Calculated properties

| Compound | Space group | Theory | Remark | Result |
|---|---|---|---|---|
| ErRhS3 | Pnma, orthorhombic | DFT-r2SCAN | 4f levels left out | theoretical minimum vertical gap between the valence and conduction bands 1.24 eV |
| TlCu5S3 | Cmcm, orthorhombic | DFT-HSE06 | - | theoretical minimum vertical gap between the valence and conduction bands 1.48 eV |
| Sr2Mo3O8 | R3m | DFT-HSE06 | - | theoretical minimum vertical gap between the valence and conduction bands 2.28 eV; theoretical band gap including spin-orbit coupling 2.28 eV; ρ 5.72 g/cm³; energy above the lowest-energy combination of other phases 88 meV/atom |
| Ca2WTeO8 | P2/c, monoclinic | DFT-r2SCAN | - | theoretical minimum vertical gap between the valence and conduction bands 3.54 eV |